amorphous SiO2 with 4.1 OH per nm², reaction O-H* + Hf(NMe2)4 → O-Hf(NMe2)3* + HNMe2 (Hf(NMe2)4 = tetrakis(dimethylamido)hafnium) at a full inhibitor layer of dichlorodimethylsilane (bound by SiMe2Cl2 + H* → SiC2H6Cl* + HCl; 2.8 per nm²), 1.45 nm² cell, gas at 10 Pa | transition-state theory on r2SCAN+rVV10 (remark: not checked against measurements; from a constrained structure, not a true saddle; one patch of a glass that a learned potential made; the slab has a lower form; with estimated vibrations) | log10 of the net rate per site in s⁻¹, ignoring competing reactions (150 °C) 0.3 | log10 of the net rate per site in s⁻¹, ignoring competing reactions (250 °C) -0.8 | log10 of the net rate per site in s⁻¹, ignoring competing reactions (350 °C) -1.5
interstitial O in amorphous InGaZnO4 of low density (5.53 g/cm³), at a site where it rests at charge 0 as a peroxide ion, with O bonded to Zn at 2.06 Å, Ga at 2.23 Å, In at 2.43 Å, and O bonded to Zn at 2.03 Å, In at 2.19 Å | r2SCAN (remark: a learned potential made the glass; not checked against measurements, and a related check on crystals missed; the RPA puts such levels lower in energy; one site in one model) | transition level below conduction band (0/-2) 0.74 eV
(CH₃)₃CN(a) → CH₃C(CH₂)(CH₃)N(a) + H(a) on the Mo(110) facet | harmonic transition-state theory on rev-vdW-DF2 (remark: this method missed its lab check on barriers) | log10 of the forward rate constant in s⁻¹ (200 °C) 5.0 | log10 of the forward rate constant in s⁻¹ (300 °C) 6.4 | log10 of the forward rate constant in s⁻¹ (400 °C) 7.3 | log10 of the backward rate constant in s⁻¹ (300 °C, per site at unit coverages) 3.7
isolated neutral P–S atom pair, lowest electronic state found, relative to the separate atoms | scalar-relativistic PBE0 (remark: not checked against measurements) | interaction energy (0.9 Å apart) 100.4 eV | interaction energy (1 Å apart) 66.53 eV | interaction energy (1.1 Å apart) 41.87 eV | interaction energy (1.2 Å apart) 24.49 eV | interaction energy (1.3 Å apart) 12.82 eV | interaction energy (1.4 Å apart) 5.302 eV
monoclinic-phase ZrO₂(1̄11) with no adsorbates, reaction HfCl3* → HfCl2* + Cl* (further dissociation; following HfCl4 → HfCl3* + Cl*; the grafted Hf is bonded to two O of the surface), 1.33 nm² cell | r2SCAN+rVV10 | length of the new Cl-Zr bond in the product 2.82 Å
the reaction CH2C(C)C(C)CHCHC* → CH2C(C)CCHCHC* + C* on Ru(0001) | RPBE//rev-vdW-DF2 | activation barrier from the adsorbed reactant 1.42 eV
monoclinic HfO2 (P21/c), interstitial C, charge +3, spin 1/2, about C1 symmetry, nucleus: C with 3 O at 1.35 to 1.39 Å and 3 Hf at 2.62 to 2.74 Å, part of the defect and with the most spin | r2SCAN on HSE06 geometries (remark: this charge is never the stable one; in a test radical the isotropic part was over 25% off the all-electron value) | isotropic ¹³C hyperfine coupling a 509 MHz | axial ¹³C hyperfine coupling b (A∥ = a + 2b) 65.1 MHz
Si(001)-2×1 without spectator adsorbates, gain peak (mostly the Si-H stretch of SiH bonded to Ge and two Si) in the infrared difference spectrum (after less before, reacting groups only, field normal to the surface, 20 cm-1 line width) of the step SiH2* → SiH* + H* (bridging neighbouring atoms of two dimers in one row (Si and Ge)), 2.4 nm² cell | r2SCAN+rVV10 (remark: not checked against measurements; this method's intensities are noisy on Si and Ge, and weak ones by twofold or more; the product may have lower forms) | infrared intensity gained (per cell, as that of one line of the same height) 3.5 km/mol
Si₂W (I4/mmm), boron substituting for silicon (B_Si) | PBEsol + defect scattering theory (remark: not checked against measurements; only the initial slope, as a whole at.% may add far less; may not be converged with the cell's size) | residual resistivity in the dilute limit (averaged over directions) 7.13 μΩ cm per at.%
4H-SiC(0001) surface with one OH bonded to each topmost Si atom, Al atom (bonded to 3 Cl, and to 3 O of the surface) of intact adsorbed AlCl3, coverage 1.02 per nm² | r2SCAN ΔSCF on r2SCAN+rVV10 geometries (remark: not checked against measurements; an idealized termination) | core-level Al 2p3/2 binding-energy shift (relative to Al bonded to 3 Cl in gaseous AlCl3) -2.84 eV | initial-state part of the Al 2p3/2 shift (relative to Al bonded to 3 Cl in gaseous AlCl3) -1.45 eV | final-state (screening) part of the Al 2p3/2 shift (relative to Al bonded to 3 Cl in gaseous AlCl3) -1.39 eV